Relaxed structures from a DFT study of these cases:
- an O vacancy with added H and F near the interface of monoclinic HfO2(001) on amorphous SiO2
- an O vacancy near the interface of monoclinic HfO2(001) on amorphous SiO2

They can include metastable forms and reference structures, such as a clean host or a free molecule. Learned potentials proposed many of the starting structures, and made any amorphous part.

A periodic cell (FHHf50O177Si39), relaxed in r2SCAN:
268
Lattice="11.4649 0 0 0.1224 11.5557 0 0 0 26.6217" pbc="T T T"
O 10.501 1.826 0.101
O 0.536 4.071 0.052
O 2.895 8.634 0.102
O 7.95 8.825 0.105
O 3.461 11.313 0.084
O 1.189 6.721 0.217
O 6.179 4.154 0.293
O 2.798 2.29 0.514
O 9.658 5.294 0.521
O 0.603 9.308 0.526
O 7.464 0.236 0.642
Hf 5.689 11.393 0.699
O 5.473 7 0.769
Hf 3.561 6.774 0.971
Hf 10.011 9.012 0.98
Hf 0.795 2.231 1.215
Hf 7.783 4.484 1.238
Hf 9.142 0.778 1.406
Hf 4.757 3.187 1.383
Hf 0.156 5.577 1.584
Hf 2.434 10.1 1.553
O 3.64 4.886 1.749
Hf 6.849 7.976 1.676
O 1.212 0.31 1.767
O 8.328 2.679 1.799
O 5.887 9.717 1.892
O 10.655 7.35 1.997
O 5.509 1.447 2.368
O 10.161 10.686 2.406
O 0.948 3.771 2.539
O 7.782 6.161 2.461
O 3.327 8.359 2.575
O 10.84 1.75 2.732
O 8.641 8.67 2.72
O 6.324 4.023 2.817
O 1.721 6.278 2.808
O 3.903 10.975 2.762
O 3.59 2.857 3.237
O 10.371 5.125 3.238
O 8.184 0.565 3.305
O 1.291 9.746 3.282
O 5.93 7.584 3.505
Hf 0.249 0.01 3.649
Hf 7.182 2.301 3.688
Hf 2.663 4.622 3.691
Hf 9.532 6.977 3.71
Hf 4.879 9.354 3.747
Hf 4.021 1.056 4.029
Hf 10.9 3.355 4.147
Hf 1.818 7.935 4.131
Hf 8.707 10.298 4.101
Hf 6.361 5.688 4.17
O 1.98 0.803 4.39
O 8.892 3.074 4.473
O 4.363 5.4 4.469
O 11.27 7.577 4.549
O 6.694 10.039 4.455
O 5.918 1.314 5.045
O 10.595 10.555 5.046
O 1.357 3.644 5.092
O 8.265 5.933 5.111
O 3.701 8.252 5.164
O 11.188 1.474 5.319
O 4.415 10.732 5.344
O 6.64 3.787 5.38
O 2.112 6.093 5.404
O 8.991 8.391 5.366
O 3.647 2.045 5.911
O 1.418 8.972 5.928
O 10.547 4.37 5.965
O 8.331 11.258 5.955
O 6.006 6.59 6.056
Hf 1.638 1.751 6.266
Hf 8.524 4.062 6.337
Hf 10.898 8.642 6.332
Hf 6.327 10.963 6.299
Hf 3.978 6.367 6.375
Hf 9.954 0.424 6.703
Hf 5.37 2.752 6.72
Hf 3.166 9.657 6.743
Hf 0.826 5.083 6.769
Hf 7.748 7.351 6.783
O 8.946 2.202 7.047
O 2.183 11.449 7.011
O 4.42 4.537 7.128
O 6.759 9.124 7.1
O 11.362 6.877 7.206
O 10.944 10.286 7.645
O 6.276 1.048 7.674
O 1.717 3.366 7.695
O 8.63 5.662 7.756
O 4.067 7.963 7.772
O 0.155 1.316 7.911
O 4.844 10.532 7.937
O 7.063 3.644 7.993
O 2.507 5.932 8.031
O 9.399 8.213 8.026
O 2.087 9.324 8.523
O 8.929 0.119 8.562
O 4.364 2.448 8.56
O 11.253 4.761 8.593
O 6.723 7.049 8.688
Hf 1.164 11.143 8.843
Hf 7.974 1.902 8.891
Hf 3.391 4.225 8.97
Hf 10.291 6.537 9.049
Hf 5.723 8.821 8.951
Hf 4.815 0.609 9.299
Hf 0.239 2.935 9.322
Hf 7.152 5.22 9.426
Hf 9.431 9.833 9.36
Hf 2.556 7.562 9.455
O 2.808 0.292 9.612
O 9.681 2.671 9.638
O 7.447 9.566 9.732
O 5.149 4.906 9.869
O 0.59 7.111 9.902
O 11.349 10.12 10.183
O 6.711 0.85 10.305
O 2.108 3.19 10.286
O 9.007 5.446 10.378
O 4.496 7.749 10.406
O 0.559 0.998 10.489
O 5.196 10.248 10.532
O 7.382 3.322 10.569
O 2.893 5.618 10.641
O 9.754 7.934 10.726
O 4.436 1.603 11.1
O 2.165 8.802 11.129
O 11.334 3.959 11.185
O 9.045 10.913 11.181
Hf 2.42 1.234 11.458
Hf 9.293 3.683 11.516
O 6.769 6.116 11.52
Hf 4.77 5.928 11.64
Hf 7.12 10.462 11.643
Hf 0.177 8.196 11.725
Hf 10.885 11.427 11.753
Hf 6.266 2.179 11.87
Hf 3.898 9.472 11.91
F 9.926 1.777 12.009
Hf 1.615 4.59 12.026
O 2.984 11.134 12.305
Hf 8.462 7.02 12.372
O 7.558 8.749 12.38
O 5.127 3.834 12.567
O 1.519 6.827 12.594
O 11.066 9.76 12.722
O 2.616 2.876 12.803
O 7.255 0.618 13.021
O 7.906 2.925 13.047
O 4.051 7.711 13.013
O 9.4 4.957 13.051
O 5.463 10.501 13.111
O 0.589 0.62 13.209
O 10.534 7.063 13.204
O 3.369 5.375 13.286
Si 4.046 3.084 13.563
O 0.509 4.732 13.649
Si 2.779 6.862 13.611
O 4.858 1.594 13.652
Si 10.634 5.561 13.936
Si 8.212 1.613 13.976
H 9.556 1.09 14.094
Si 5.034 0.03 14.278
O 8.025 6.866 14.329
O 1.591 9.778 14.294
Si 0.768 11.218 14.501
O 3.844 11.072 15.018
O 3.762 3.434 15.074
O 2.35 7.372 15.088
O 10.763 10.892 15.14
O 6.057 0.166 15.515
O 7.808 1.941 15.518
O 10.435 5.366 15.534
Si 1.638 8.757 15.565
O 8.981 8.963 15.589
O 1.446 0.37 15.745
Si 8.153 7.565 15.759
O 0.106 8.559 16.024
Si 10.348 9.641 16.082
Si 2.868 11.121 16.291
Si 6.611 1.368 16.447
O 6.691 7.854 16.368
Si 4.298 3.539 16.579
O 5.598 2.595 16.739
O 2.479 9.583 16.694
O 4.574 5.109 16.799
O 8.863 6.71 16.968
Si 10.164 5.763 17.078
O 3.401 0.356 17.524
O 3.127 3.013 17.557
O 4.485 7.677 17.62
O 10.162 10.177 17.583
O 11.435 6.57 17.669
Si 5.995 8.275 17.749
O 7.043 0.741 17.867
Si 4.067 6.142 17.939
O 6.18 9.863 17.888
O 2.484 6.026 18.105
O 9.966 4.553 18.18
Si 2.919 1.647 18.39
O 1.366 1.463 18.755
Si 1.08 6.342 18.81
Si 6.887 10.992 18.805
O 6.586 7.636 19.132
Si 9.93 10.469 19.141
O 4.845 5.663 19.275
O 8.327 10.547 19.42
O 10.553 0.285 19.536
O 3.891 1.714 19.666
Si 10.644 4.298 19.663
O 0.593 5.093 19.713
O 1.243 7.668 19.695
Si 0.233 1.354 19.906
O 10.926 2.756 19.994
Si 6.062 6.402 20.034
O 10.63 9.294 20.017
O 5.8 11.273 19.966
O 7.296 5.407 20.29
O 1.701 10.101 20.498
Si 0.635 8.867 20.558
Si 4.703 0.773 20.698
O 9.726 4.835 20.883
O 1.014 0.951 21.288
O 5.74 1.716 21.488
Si 8.264 4.985 21.516
O 5.439 6.823 21.481
O 3.546 0.024 21.583
Si 2.081 11.216 21.632
O 5.185 4.2 22
O 7.703 3.559 22.109
O 0.504 8.417 22.11
Si 6.198 2.985 22.353
Si 5.014 5.708 22.577
O 8.255 6.164 22.654
O 3.528 5.842 23.13
O 1.659 10.57 23.076
Si 0.708 9.283 23.455
O 6.055 2.45 23.884
O 5.988 5.839 23.865
Si 7.393 6.596 23.977
O 10.736 9.753 23.997
O 7.131 8.164 24.245
O 10.148 0.672 24.325
O 11.228 2.973 24.414
O 1.723 4.64 24.372
O 8.26 10.43 24.517
O 3.538 1.425 24.587
Si 3.224 5.163 24.579
O 1.334 8.363 24.62
O 10.73 5.499 24.752
Si 9.794 10.755 24.819
Si 4.819 2.418 24.902
O 4.161 3.883 24.942
Si 0.336 4.342 25.063
Si 11.099 1.596 25.202
O 8.164 6.017 25.286
Si 7.27 9.403 25.299
O 1.137 1.066 25.669
O 3.454 6.206 25.732
O 5.936 10.177 25.733
Si 9.701 6.209 25.771
Si 2.771 1.086 25.978
O 10.155 7.717 26.01
Si 1.393 8.205 26.216
O 5.236 1.817 26.37
O 9.974 10.765 26.436

A periodic cell (FHHf50O177Si39), relaxed in r2SCAN:
268
Lattice="11.4649 0 0 0.1224 11.5557 0 0 0 26.6217" pbc="T T T"
O 0.536 4.107 0.048
O 10.486 1.876 0.109
O 2.881 8.666 0.1
O 7.933 8.857 0.114
O 3.439 11.345 0.076
O 1.182 6.747 0.219
O 6.153 4.183 0.295
O 2.778 2.317 0.506
O 9.627 5.317 0.518
O 0.581 9.327 0.517
O 7.439 0.272 0.64
Hf 5.666 11.423 0.688
O 5.467 7.016 0.757
Hf 3.554 6.796 0.946
Hf 9.992 9.03 0.983
Hf 0.779 2.249 1.217
Hf 7.757 4.504 1.244
Hf 9.122 0.799 1.408
Hf 4.724 3.211 1.371
Hf 2.405 10.119 1.55
Hf 0.129 5.597 1.582
O 3.605 4.914 1.742
Hf 6.825 8.002 1.681
O 1.183 0.326 1.769
O 8.301 2.698 1.806
O 5.849 9.735 1.881
O 10.628 7.368 2.006
O 5.469 1.464 2.35
O 10.132 10.698 2.416
O 0.91 3.786 2.54
O 7.752 6.174 2.475
O 3.29 8.363 2.568
O 10.811 1.76 2.736
O 8.615 8.68 2.726
O 6.29 4.035 2.818
O 1.669 6.282 2.828
O 3.865 10.983 2.76
O 3.545 2.867 3.222
O 10.327 5.128 3.232
O 8.15 0.571 3.3
O 1.256 9.75 3.281
O 5.893 7.591 3.502
Hf 0.207 0.013 3.652
Hf 7.144 2.308 3.681
Hf 2.62 4.629 3.693
Hf 9.494 6.979 3.716
Hf 4.834 9.357 3.741
Hf 3.978 1.067 4.015
Hf 10.86 3.363 4.15
Hf 1.776 7.94 4.131
Hf 8.671 10.307 4.103
Hf 6.323 5.695 4.175
O 1.939 0.802 4.389
O 6.655 10.044 4.443
O 8.855 3.064 4.489
O 4.324 5.403 4.466
O 11.231 7.561 4.567
O 5.869 1.316 5.023
O 1.314 3.641 5.095
O 8.231 5.929 5.135
O 10.557 10.551 5.054
O 3.654 8.25 5.159
O 11.147 1.47 5.325
O 4.368 10.727 5.338
O 6.603 3.784 5.377
O 2.067 6.082 5.419
O 8.951 8.385 5.379
O 3.597 2.044 5.893
O 1.369 8.958 5.937
O 10.504 4.375 5.97
O 8.285 11.266 5.95
O 5.964 6.576 6.062
Hf 1.595 1.737 6.266
Hf 8.483 4.051 6.347
Hf 10.854 8.616 6.347
Hf 6.279 10.946 6.289
Hf 3.933 6.354 6.376
Hf 9.911 0.412 6.707
Hf 5.321 2.747 6.7
Hf 3.117 9.65 6.743
Hf 0.784 5.064 6.787
Hf 7.708 7.333 6.803
O 2.126 11.434 7.014
O 8.933 2.207 7.078
O 4.364 4.525 7.124
O 6.705 9.097 7.076
O 11.322 6.854 7.245
O 6.222 1.044 7.638
O 1.663 3.345 7.702
O 10.889 10.266 7.654
O 8.598 5.627 7.815
O 4.013 7.946 7.762
O 0.104 1.298 7.922
O 4.795 10.512 7.92
O 7.008 3.629 7.987
O 9.358 8.179 8.039
O 2.462 5.907 8.053
O 4.293 2.43 8.523
O 2.041 9.303 8.537
O 8.873 0.095 8.553
O 11.179 4.706 8.622
O 6.68 7.015 8.695
Hf 7.891 1.867 8.879
Hf 5.661 8.79 8.935
Hf 1.099 11.115 8.856
Hf 3.345 4.202 8.973
Hf 10.24 6.496 9.076
Hf 4.732 0.598 9.275
Hf 0.197 2.884 9.338
Hf 9.38 9.815 9.358
Hf 7.102 5.181 9.457
Hf 2.524 7.548 9.467
O 2.725 0.269 9.61
O 9.637 2.57 9.734
O 7.398 9.52 9.681
O 5.104 4.882 9.855
O 0.556 7.038 9.923
O 6.63 0.824 10.219
O 11.3 10.064 10.203
O 2.032 3.172 10.288
O 4.452 7.727 10.389
O 0.467 0.948 10.504
O 7.359 3.269 10.536
O 8.966 5.378 10.519
O 5.128 10.215 10.509
O 2.844 5.596 10.677
O 9.711 7.876 10.73
O 4.344 1.602 11.043
O 2.112 8.715 11.172
O 8.983 10.868 11.179
O 11.259 3.907 11.261
Hf 2.343 1.181 11.482
Hf 9.251 3.542 11.494
O 6.718 6.1 11.527
Hf 7.016 10.427 11.579
Hf 4.708 5.88 11.666
Hf 0.173 8.08 11.731
Hf 10.824 11.315 11.796
Hf 6.161 2.13 11.852
Hf 1.582 4.533 12.039
Hf 3.906 9.432 11.964
F 9.821 1.637 12.15
Hf 8.38 7.032 12.32
O 3.018 11.104 12.289
O 7.564 8.744 12.383
O 5.061 3.869 12.522
O 6.776 0.487 12.835
O 2.584 2.846 12.776
O 1.429 6.809 12.767
O 11.011 9.609 12.753
O 7.744 2.911 13.022
O 10.378 6.465 12.995
O 4.04 7.599 12.977
O 0.668 0.552 13.108
O 5.431 10.273 13.159
O 3.308 5.317 13.302
Si 4.006 3.098 13.548
O 4.832 1.658 13.577
Si 2.776 6.811 13.668
O 9.562 4.117 13.767
O 0.653 4.548 13.77
Si 5.501 0.139 14.093
Si 10.734 5.259 14.087
O 1.772 9.753 14.23
O 8.111 6.796 14.316
Si 8.679 2.799 14.363
Si 1.001 11.224 14.44
H 9.608 1.682 14.461
O 3.712 3.435 15.062
O 11.01 10.93 15.135
O 2.504 7.386 15.155
O 4.427 11.248 15.152
O 6.581 0.605 15.276
O 1.82 0.435 15.518
O 9.3 8.843 15.504
Si 1.891 8.835 15.584
O 10.7 5.446 15.681
Si 8.304 7.558 15.722
O 7.903 2.808 15.787
Si 10.56 9.674 16.072
O 0.393 8.686 16.157
Si 3.24 11.252 16.193
O 6.882 8.011 16.325
Si 6.797 1.731 16.403
Si 4.256 3.63 16.552
O 2.813 9.713 16.583
O 4.517 5.216 16.69
O 5.551 2.699 16.76
O 8.896 6.652 16.958
Si 10.252 5.82 17.187
O 3.491 0.496 17.539
O 4.618 7.777 17.506
O 10.199 10.264 17.52
O 3.106 3.148 17.577
Si 6.113 8.414 17.677
O 7.18 0.946 17.776
O 11.423 6.718 17.837
O 6.277 10.014 17.779
Si 4.129 6.27 17.856
O 2.546 6.212 18.113
O 10.07 4.583 18.247
Si 2.951 1.76 18.389
O 1.398 1.539 18.744
Si 6.966 11.178 18.678
Si 1.153 6.436 18.881
O 6.644 7.783 19.097
Si 9.981 10.563 19.085
O 4.96 5.76 19.151
O 8.38 10.693 19.337
O 10.619 0.361 19.516
O 3.888 1.854 19.695
Si 10.744 4.358 19.735
O 0.705 5.141 19.748
O 1.319 7.727 19.807
O 5.848 11.444 19.818
Si 0.3 1.416 19.923
O 10.672 9.369 19.949
Si 6.128 6.517 19.97
O 11.005 2.819 20.084
O 7.375 5.542 20.261
O 1.736 10.169 20.503
Si 4.748 0.87 20.643
Si 0.65 8.957 20.57
O 9.791 4.916 20.92
O 1.088 1.006 21.298
O 5.439 6.88 21.41
O 3.625 0.062 21.533
O 5.797 1.772 21.468
Si 8.305 5.08 21.504
Si 2.157 11.271 21.63
O 5.188 4.254 21.933
O 7.712 3.661 22.089
O 0.456 8.54 22.122
Si 6.213 3.06 22.325
Si 5.016 5.764 22.508
O 8.284 6.251 22.65
O 3.535 5.888 23.085
O 1.737 10.622 23.081
Si 0.739 9.37 23.471
O 5.991 5.883 23.797
O 6.04 2.528 23.859
Si 7.388 6.643 23.96
O 10.793 9.863 24.053
O 7.111 8.203 24.248
O 10.092 0.748 24.352
O 11.243 3.017 24.408
O 1.711 4.722 24.353
Si 3.224 5.221 24.54
O 8.27 10.447 24.522
O 3.518 1.467 24.573
O 1.339 8.4 24.612
O 10.712 5.53 24.755
Si 9.787 10.817 24.846
Si 4.803 2.466 24.878
O 4.138 3.929 24.918
Si 0.339 4.391 25.059
Si 11.082 1.652 25.207
O 8.139 6.047 25.274
Si 7.263 9.436 25.303
O 1.115 1.095 25.667
O 3.458 6.263 25.697
O 5.927 10.216 25.722
Si 9.674 6.233 25.767
Si 2.754 1.117 25.963
O 10.131 7.741 26.013
Si 1.382 8.229 26.209
O 5.216 1.855 26.346
O 9.953 10.813 26.465

A periodic cell (FHHf50O177Si39, charge +2), relaxed in r2SCAN:
268
Lattice="11.4649 0 0 0.1224 11.5557 0 0 0 26.6217" pbc="T T T"
O 0.528 4.086 0.046
O 10.477 1.847 0.098
O 2.881 8.65 0.089
O 7.937 8.857 0.113
O 3.434 11.324 0.091
O 1.185 6.736 0.22
O 6.123 4.164 0.292
O 2.772 2.298 0.516
O 9.648 5.299 0.546
O 0.587 9.315 0.511
O 7.443 0.265 0.628
O 5.475 7.014 0.745
Hf 5.672 11.409 0.656
Hf 3.562 6.789 0.915
Hf 9.993 9.027 0.963
Hf 0.771 2.244 1.205
Hf 7.739 4.51 1.214
Hf 9.118 0.8 1.39
Hf 4.704 3.2 1.368
Hf 2.397 10.107 1.537
Hf 0.13 5.59 1.571
Hf 6.826 8.009 1.664
O 1.176 0.32 1.777
O 8.292 2.706 1.806
O 3.595 4.917 1.755
O 5.841 9.741 1.89
O 10.633 7.368 2.008
O 5.465 1.468 2.371
O 10.126 10.707 2.413
O 0.909 3.783 2.542
O 7.747 6.182 2.455
O 3.282 8.365 2.571
O 10.808 1.763 2.742
O 8.612 8.69 2.727
O 6.287 4.048 2.811
O 1.651 6.284 2.847
O 3.843 10.98 2.78
O 3.532 2.866 3.233
O 10.324 5.129 3.24
O 8.136 0.574 3.292
O 1.239 9.747 3.28
O 5.885 7.597 3.494
Hf 0.205 0.01 3.639
Hf 7.134 2.311 3.659
Hf 2.618 4.636 3.681
Hf 9.496 6.984 3.692
Hf 4.826 9.359 3.728
Hf 3.972 1.065 4.006
Hf 10.858 3.369 4.136
Hf 6.315 5.707 4.146
Hf 1.767 7.945 4.117
Hf 8.672 10.32 4.088
O 1.929 0.803 4.412
O 8.853 3.046 4.512
O 4.318 5.41 4.48
O 6.655 10.046 4.461
O 11.221 7.581 4.575
O 5.857 1.326 5.039
O 1.306 3.645 5.111
O 8.215 5.943 5.109
O 10.546 10.56 5.069
O 3.644 8.255 5.167
O 4.363 10.73 5.348
O 11.138 1.481 5.354
O 6.592 3.795 5.367
O 2.058 6.09 5.431
O 8.943 8.405 5.377
O 3.586 2.059 5.907
O 1.365 8.986 5.94
O 10.5 4.407 5.958
O 8.281 11.327 5.956
O 5.96 6.611 6.056
Hf 1.59 1.744 6.259
Hf 8.483 4.088 6.309
Hf 10.851 8.648 6.325
Hf 6.275 10.972 6.265
Hf 3.931 6.383 6.36
Hf 9.904 0.444 6.713
Hf 5.297 2.781 6.672
Hf 3.112 9.662 6.735
Hf 0.782 5.07 6.765
Hf 7.7 7.37 6.761
O 2.125 11.452 7.046
O 4.365 4.551 7.135
O 6.723 9.152 7.109
O 8.973 2.278 7.175
O 11.325 6.865 7.233
O 6.222 1.075 7.66
O 1.68 3.368 7.73
O 10.879 10.308 7.676
O 8.579 5.685 7.758
O 4.024 7.976 7.782
O 4.788 10.553 7.936
O 0.103 1.321 7.976
O 6.987 3.678 7.958
O 9.368 8.228 8.033
O 2.461 5.929 8.056
O 2.035 9.315 8.543
O 8.867 0.146 8.594
O 4.318 2.454 8.556
O 11.126 4.675 8.623
O 6.68 7.074 8.689
Hf 7.764 1.898 8.811
Hf 5.684 8.841 8.935
Hf 1.106 11.117 8.866
Hf 3.364 4.237 8.973
Hf 10.257 6.542 9.02
Hf 4.691 0.608 9.291
Hf 0.284 2.916 9.339
Hf 7.089 5.247 9.391
Hf 9.406 9.838 9.36
Hf 2.538 7.552 9.45
O 2.707 0.311 9.653
O 7.429 9.574 9.745
H 9.815 1.314 9.941
O 5.122 4.918 9.866
O 0.566 7.045 9.911
O 9.641 2.269 9.967
O 11.309 10.077 10.235
O 6.609 0.84 10.271
O 2.057 3.186 10.317
O 8.977 5.398 10.348
O 4.47 7.744 10.411
O 7.356 3.312 10.485
O 5.152 10.239 10.522
O 0.449 0.97 10.573
O 2.873 5.596 10.669
O 9.716 7.899 10.722
O 4.351 1.615 11.097
O 11.244 3.846 11.238
O 2.136 8.759 11.152
O 9.037 11.014 11.203
Hf 2.329 1.201 11.542
Hf 9.23 3.817 11.519
O 6.765 6.121 11.541
Hf 7.074 10.477 11.611
Hf 4.747 5.928 11.657
Hf 0.168 8.107 11.709
Hf 6.168 2.19 11.793
Hf 3.887 9.429 11.915
Hf 10.881 11.291 11.882
Hf 1.593 4.574 12.068
O 3.001 11.101 12.295
Hf 8.421 7.075 12.434
O 7.56 8.805 12.405
O 5.1 3.849 12.537
O 1.5 6.78 12.623
O 2.596 2.876 12.839
O 11.065 9.645 12.776
O 7.218 0.623 12.944
O 7.875 2.928 12.942
O 4.043 7.662 13.016
O 9.337 4.931 13.116
O 5.455 10.504 13.091
O 0.703 0.621 13.184
O 10.512 7.006 13.177
F 9.697 1.25 13.306
O 3.331 5.341 13.315
O 4.858 1.601 13.612
Si 4.042 3.1 13.573
Si 2.763 6.84 13.644
O 0.449 4.688 13.652
Si 8.188 1.606 13.801
Si 10.599 5.54 13.98
Si 5.053 0.041 14.265
O 1.642 9.841 14.318
O 8.092 6.936 14.383
Si 0.871 11.297 14.547
O 3.842 3.442 15.091
O 2.336 7.406 15.094
O 10.817 11.008 15.08
O 3.905 11.084 15.064
O 6.145 0.213 15.434
O 8.114 1.729 15.388
O 8.999 9.106 15.547
O 10.417 5.357 15.568
Si 1.653 8.805 15.584
O 1.538 0.433 15.788
Si 8.248 7.674 15.804
O 0.105 8.649 16.001
Si 10.377 9.766 16.049
Si 6.802 1.366 16.354
O 6.783 7.87 16.421
Si 2.941 11.143 16.352
O 5.906 2.708 16.508
Si 4.526 3.576 16.541
O 4.728 5.158 16.748
O 2.503 9.61 16.718
O 9.058 6.899 16.996
Si 10.275 5.844 17.116
O 10.215 10.335 17.53
O 3.495 0.356 17.58
O 3.449 3.004 17.583
O 0.185 6.552 17.579
O 4.583 7.702 17.658
O 7.148 0.774 17.799
Si 6.089 8.311 17.801
Si 4.214 6.143 17.941
O 6.301 9.9 17.888
O 2.64 5.987 18.156
O 10.022 4.689 18.258
Si 3.078 1.686 18.432
O 1.505 1.609 18.741
Si 1.223 6.37 18.804
Si 7.001 11.045 18.792
Si 10.047 10.57 19.113
O 5.035 5.631 19.232
O 6.682 7.684 19.185
O 8.449 10.651 19.414
O 10.708 0.363 19.505
O 1.359 7.734 19.636
O 4 1.73 19.736
Si 10.73 4.381 19.725
O 0.67 5.188 19.753
Si 0.372 1.444 19.897
O 10.749 9.357 19.925
O 5.911 11.319 19.945
O 11.038 2.831 19.994
Si 6.178 6.416 20.057
O 7.425 5.451 20.344
Si 0.735 8.92 20.512
O 1.807 10.147 20.485
Si 4.816 0.771 20.745
O 9.827 4.856 20.981
O 1.157 1.008 21.266
O 5.865 1.69 21.545
O 5.478 6.81 21.475
O 3.66 0.009 21.618
Si 8.353 5.004 21.59
Si 2.18 11.247 21.635
O 5.24 4.18 21.979
O 0.549 8.469 22.061
O 7.769 3.582 22.172
Si 6.267 2.993 22.386
Si 5.039 5.686 22.554
O 8.306 6.172 22.74
O 3.54 5.81 23.083
O 1.699 10.602 23.066
Si 0.736 9.316 23.423
O 6.065 2.488 23.924
O 5.986 5.817 23.864
Si 7.378 6.584 24.019
O 10.764 9.784 23.98
O 10.126 0.691 24.322
O 7.109 8.152 24.272
O 11.229 2.985 24.406
O 1.69 4.702 24.355
Si 3.208 5.174 24.541
O 8.268 10.416 24.501
O 3.524 1.426 24.584
O 1.329 8.375 24.598
O 10.683 5.497 24.76
Si 9.799 10.762 24.802
Si 4.798 2.432 24.898
O 4.112 3.883 24.948
Si 0.317 4.362 25.053
Si 11.08 1.613 25.194
Si 7.266 9.41 25.288
O 8.112 6.014 25.363
O 1.114 1.08 25.681
O 3.454 6.23 25.688
O 5.931 10.193 25.716
Si 9.669 6.208 25.788
Si 2.75 1.095 25.97
O 10.129 7.717 26.02
Si 1.381 8.215 26.192
O 5.202 1.825 26.374
O 9.963 10.777 26.428
